formula	symmetry	case	theory	remark	work function [eV]
SnIn<sub>2</sub>Rh<sub>2</sub>	-	(10-10)-oriented film, thickness: approx. 8 Å, indexing: ordered cell, substitution: Pb for outermost In	HSEsol+SOC	-	4.34
ZnNiBaAs<sub>2</sub>(100)	I-4m2	4.1 Å thick film	GGA-PBEsol	-	4.25
NiPdCo<sub>3</sub>(11-20)	R3m	5.1 Å thick film	r²SCAN	-	4.46
Au<sub>2</sub>Ba<sub>8</sub>P(110)	C2/m	15.9 Å thick film	r2SCAN+D3(BJ)-ATM	-	2.25
Ni<sub>2</sub>Pd<sub>3</sub>(010)	C2/c	13.1 Å thick film	HSE	-	4.51
Ni<sub>2</sub>CoFe<sub>2</sub>Mn(110)	P4mm	3.5 Å thick film	HSE	doubtful	4.10
TlBaAs(11-20)	P3m1	4.6 Å thick film	MGGAC	-	3.15
La3InGe	Fmmm	(110) surface, 11.6 Å film	HISS	-	3.03
MgSc6Cu5	Cmmm	(010) surface, 13.8 Å film	r²SCAN	-	3.53
In<sub>3</sub>PdIr<sub>2</sub>Mg<sub>3</sub>	-	(10-10)-oriented film, thickness: approx. 13 Å, indexing: ordered cell, substitution: Al for outermost In	GGA-PBEsol	-	4.04
Rh<sub>5</sub>Mg<sub>4</sub>Ge(110)	P4/mmm	6.5 Å thick film	BLYP	-	3.71
PtHf<sub>6</sub>Se<sub>2</sub>(10-10)	P-62m	19.2 Å thick film	HSE	-	3.84
In<sub>3</sub>AuSr<sub>2</sub>(010)	Cm	4.9 Å thick film	PBEsol+D3(BJ)	-	3.32
CrIr	Pmma	(100) surface, 12.5 Å film	r²SCAN	-	4.92
ZrGaSe	P4/nmm	(100) surface, 3.7 Å film	GGA-PBEsol	-	4.58
NbPtCu	P-6m2	(11-20) surface, 10.8 Å film	r2SCAN+SOC	-	4.71
Hf<sub>4</sub>C<sub>3</sub>N(110)	P4/mmm	11.4 Å thick film	GGA-PBEsol	-	3.51
Hf2RhZn	P4/mmm	(110) surface, 9.3 Å film	HSE	-	4.22
ZnIrLa(100)	Pnma	10.6 Å thick film	mTASK	-	3.37
SrZnSn2	P21/m	(010) surface, 13.5 Å film	r2SCAN+D3(BJ)-ATM	-	3.78
Al<sub>6</sub>Cu<sub>5</sub>Ni(010)	Cmmm	6.2 Å thick film	HSE12s	-	4.67
Zn<sub>5</sub>Sc<sub>4</sub>Ca(101)	P4/mmm	9.9 Å thick film	GGA-PBEsol	-	3.47
Hf2ZrIn3	-	(010) film, about 13 Å thick ({110} on the underlying tetragonal axes), with Cd for the outermost In	HSE	-	3.93
CuP4	-	(010) film, about 7 Å thick, with Sb for the outermost P	DFT-LDA	-	4.44